Calculated properties

methylated amorphous SiO2 with 2.8 × 10¹⁴ Si-CH3/cm² and 1.4 × 10¹⁴ OH/cm² (SiOCH model), triethylaluminium adsorbed on a full inhibitor layer of (dimethylamino)trimethylsilane (bound by SiMe3(NMe2) + H* → SiC3H9* + C2H7N; 0.7 per nm²), 1.45 nm² cell
functional: HSE06-D3(BJ)//r2SCAN+rVV10
remark: not checked against measurements; one patch of a glass that a learned potential made; the slab may have a lower form
molecular adsorption energy (negative if bound): -0.82 eV